Calculated properties

With r2SCAN+rVV10, we obtain for Cs2Ce2SnSe6 (C2/m) an energy separation between the two highest valence bands of 0.84 eV.
Calculations on Mg3 N4 Sr1 Ti1 (Cm, monoclinic) with r2SCAN yield an energy separation between the two highest valence bands of 0.07 eV.
Calculations on Bi1 N1 Sr4 Te1 (Cmcm, orthorhombic) with r2SCAN+rVV10 yield an energy separation between the two highest valence bands of 0.00 eV.
Calculations on Ge1 I1 O6 Tl1 (P312, trigonal) with r2SCAN yield an energy separation between the two highest valence bands of 1.06 eV.
Calculations on Cl6 K1 Mg1 Sm1 (P$\bar{3}$1c, trigonal) with r2SCAN+rVV10 yield an energy separation between the two highest valence bands of 0.00 eV.
Calculations on Br4 Hg1 Li1 Na1 (Imma, orthorhombic) with r2SCAN+rVV10 yield an energy separation between the two highest valence bands of 0.01 eV.
Calculations on Ba1 Ce1 Mo1 N4 (P2$_{1}$/m, monoclinic) with r2SCAN yield an energy separation between the two highest valence bands of 0.26 eV.
With r2SCAN, we obtain for H6 K3 P1 (Cmc2$_{1}$, orthorhombic) an energy separation between the two highest valence bands of 0.10 eV.
Calculations on In2SnO5 (Pnma) with r2SCAN yield an energy separation between the two highest valence bands of 0.00 eV.
Calculations on C$_{28}$H$_{18}$N$_{4}$O$_{2}$ (P$\bar{1}$, triclinic) with r2SCAN+rVV10 yield an energy separation between the two highest valence bands of 0.45 eV.
With r2SCAN+rVV10, we obtain for C16H17IN2O3 (P-1) an energy separation between the two highest valence bands of 0.00 eV.
With r2SCAN, we obtain for As1 Ru1 Te1 (P2$_{1}$/c, monoclinic) an energy separation between the two highest valence bands of 0.00 eV.